formula & space group & method & calculated band gap [eV] \\
\hline
Sn2TiS2Se4 & No. 164 & HSE06+D3(BJ) & 0.76 \\